DFT results

With r2SCAN, we obtain for BaMg2F6 [P4/mmm] a minimum magnesium–fluorine bond distance d_min of 1.86 angstrom and a minimum barium–fluorine bond distance d_min of 2.74 angstrom.

With r2SCAN, we obtain for Ti3Ir4In [P4/mmm] a N(EF) of 0.47 per eV per atom.

Calculations on Rh5SnSi [P4/mmm] with r2SCAN yield a C11 of 307 GPa, a C12 of 160 GPa, a C13 of 188 GPa, a C33 of 312 GPa, a C44 of 91.6 GPa and a C66 of 106 GPa.

With r2SCAN, we obtain for MgTaPt2 [P4/mmm] a formation energy of -0.80 eV atom⁻¹.

Calculations on Ca2FePtO6 [P2_1/c] with r²SCAN+U yield a C44 of 91.5 GPa, a C55 of 69.7 GPa, a C66 of 74.1 GPa, a C15 of -3.1 GPa, a C25 of -4.0 GPa and a C35 of 7.9 GPa.

With r2SCAN, we obtain for YCuZnIn [F-43m] an interband imaginary permittivity ε″ at 3 eV of 13 and an interband imaginary permittivity ε″ at 5 eV of 8.5.

With r2SCAN, we obtain for Rh14ZnAl [P4/mmm] a smallest rhodium–rhodium separation d_min of 2.67 angstrom, a minimum rhodium–aluminum bond distance d_min of 2.68 angstrom and a minimum rhodium–zinc bond distance d_min of 2.68 angstrom.

Calculations on La4Pd12As [Im-3m] with r2SCAN yield a N(EF) of 0.21 per eV per atom.

Calculations on Ti2FePdSb2 [I-42d] with r2SCAN yield a 3d-projected electron count per Ti site in the occupied bands of 2.9, a mean energy of the filled titanium 3d states measured from the valence band edge of -1.93 eV, a 3d-projected electron count per Fe site in the occupied bands of 7.1, a mean energy of the filled iron 3d states measured from the valence band edge of -1.74 eV, a 4d-projected electron count per Pd site in the occupied bands of 9.2 and a mean energy of the filled palladium 4d states measured from the valence band edge of -4.51 eV.

Calculations on Hf5Mn4Pd [P4/mmm] with r2SCAN yield a Vzz(Pd) of -7.33 ×10²¹ V/m², an asymmetry parameter of the electric field gradient at Pd of 0.00, a Pd quadrupolar coupling magnitude of 117 MHz and a highest ν_NQR(Pd) of 35.1 MHz.

Calculations on TaVMo3 [Cmcm] with r2SCAN yield an interband imaginary permittivity ε″ at 0.5 eV of 69, an interband imaginary permittivity ε″ at 0.75 eV of 49, an interband imaginary permittivity ε″ at 1 eV of 37, an interband imaginary permittivity ε″ at 1.25 eV of 38, an interband imaginary permittivity ε″ at 1.5 eV of 33 and an interband imaginary permittivity ε″ at 2 eV of 28.

Calculations on CaYPS [R3m] with r2SCAN yield a C11 of 139 GPa, a C12 of 35.8 GPa, a C13 of 40.7 GPa, a C33 of 124 GPa, a C44 of 54.3 GPa and a C14 of 9.2 GPa.

With r2SCAN, we obtain for Fr3Au4 [Cmcm] a N(EF) of 0.20 per eV per atom.

Calculations on Rb2TiI4Br2 [C2/m] with r²SCAN+rVV10 yield an energy separation ΔE to the next valence band of 0.06 eV.

Calculations on La2Rh4GeAs3 [P-4m2] with r2SCAN yield a 5d-projected electron count per La site in the occupied bands of 2.2, a normalized first moment of the occupied La 5d projected density of states about EF of -2.74 eV, a 4f-projected electron count per La site in the occupied bands of 0.2, a normalized first moment of the occupied La 4f projected density of states about EF of -2.00 eV, a 4d-projected electron count per Rh site in the occupied bands of 8.3 and a normalized first moment of the occupied Rh 4d projected density of states about EF of -2.87 eV.

With HSE06, we obtain for LiTlInCl6 [P312] a size of the largest magnetic moment inside any thallium atomic sphere of 0.28 μ_B.